Simulation summary

Task: estimate the HSE06 hybrid DFT result for TiIrGe (P-62m, hexagonal).
Answer: volume 15.1 A^3/atom

Q: What does rSCAN give for Rh3Zn2Sb (P-3m1, trigonal) (remark: doubtful: it includes the strain energy of another functional's geometry)?
A: The ΔH_f is -0.48 eV atom⁻¹.

Task: estimate the HSE06+D3(BJ) result for C4H9As7 (P21/m).
Answer: volume 14.5 A^3/atom

Q: What does r2SCAN+D3(BJ) give for C12H16CdN2O8 (C2/m)?
A: The electron effective mass m* is 2.25 m_e.

Task: estimate the PBEsol+DMFT result for Ru4Cu5Al3 (P3m1, trigonal).
Answer: calculated band gap 0.00 eV

Q: What does r2SCAN meta-GGA give for Al (Im-3m, cubic)?
A: The calculated band gap is 0.00 eV.
Experiment gives Al (Fm-3m) a band gap of 0 eV (a metal, no gap).

Q: What does vdW-DF-cx give for NiGeO3 (Cmcm) (remark: doubtful: it includes the strain energy of another functional's geometry)?
A: The ΔH_f is -1.22 eV atom⁻¹.

Q: What does r2SCAN-L give for SrBiO3 (P21/c) (+3% biaxial strain in the (010) plane)?
A: The calculated band gap is 0.54 eV.

Task: estimate the DFT (PBEsol) result for CaLaN (P4/nmm, tetragonal) (on the lattice of BaLaN).
Answer: average DOS within approximately ±0.2 eV of the Fermi level 0.543 states/eV per atom

Q: What does r2SCAN meta-GGA give for LaPtPd2Ga2 (Cmmm, orthorhombic) (-1.2% biaxial strain in the (010) plane)?
A: The lattice constant a is 5.563 angstrom, the unit cell dimension b is 9.847 angstrom, the unit cell dimension c is 3.952 angstrom, the theoretical density is 10.53 g/cc, the average nearest-neighbor distance ⟨d_NN⟩ is 2.668 angstrom and the shortest bond length from Ga to its first coordination sphere is 2.551 angstrom.

Q: What does BLYP give for Ti3MoC3N (R3m) (-2.25% biaxial strain in the (10-10) plane)?
A: The average DOS within approximately ±0.2 eV of the Fermi level is 0.380 states/eV per atom.

Q: What does r2SCAN meta-GGA give for Be2Mg5ZnS8 (C2)?
A: The ΔH_f is -1.43 eV atom⁻¹.

Task: estimate the r2SCAN meta-GGA result for ordered VSi0.5Ge0.5 (Pmmm, orthorhombic).
Answer: ΔH_f -0.19 eV atom⁻¹

Task: estimate the DFT (PBEsol) result for 2H-LiTaS2.
Answer: volume 15.3 A^3/atom

Task: estimate the r2SCAN meta-GGA result for La2YBiSb (Pmc21, orthorhombic).
Answer: ΔH_f -1.13 eV atom⁻¹

Task: estimate the DFT (PBEsol) result for CaTiPb2O6 (P4mm) (+0.75% biaxial strain in the (001) plane).
Answer: calculated minimum direct band gap 1.860 eV